Computed values

## 2H-tantalum diselenide, Au(Ta) center, 1 of 8 replaced
HSE06+D3(BJ) results
remark: doubtful: the cells may differ in a second way, such as a distortion that only some of them made, so their differences needn't come from the stated change
density of states within about 0.4 eV of the Fermi level: 0.270 states/eV per atom

## YPdZnGe2 (space group I-4m2), neutral Zn vacancy, 25-atom cell
r2SCAN results
mean outward shift of the defect site's first shell of neighbours: -0.249 Å
largest shift of a host atom: 0.253 Å